Simulation summary

When an ordered Mg0.5Hg0.5Se(010) slab [Cm, #8] (10.7-Å-thick slab) is calculated with HSE03, the electron affinity is 4.23 eV.
We ran HSE on an ordered Cd0.4Hg0.6Te(100) slab [Imm2, #44] (6.9-Å-thick slab) and found that its electron affinity is 3.77 eV.
We ran GGA-PBEsol on an AsNaO4Zn(100) slab [I-4, #82] (5.1-Å-thick slab) and found that its electron affinity is 3.01 eV.
We ran r²SCAN on the (100) surface of VAlO3 [P21/m] (14.7 Å film) (remark: not the ground state) and found that its electron affinity is 4.13 eV.
We ran r²SCAN on the (110) surface of half-Heusler TiRhSb [F-43m] (4.3 Å film) and found that its electron affinity is 4.03 eV.
We ran HISS on a gallium atom occupying a copper lattice site in a sheet of CrCu2Se4 (1-in-8 replacement) (remark: doubtful) and found that its electron affinity is 5.58 eV.
When a Cl4Th(110) slab [I41/a, #88] (9.1-Å-thick slab) is calculated with HSE, the electron affinity is 3.61 eV.
We ran r²SCAN on a neutral missing selenium atom in a sheet of BSe (simulation box of 36 atoms) and found that its electron affinity is 3.91 eV.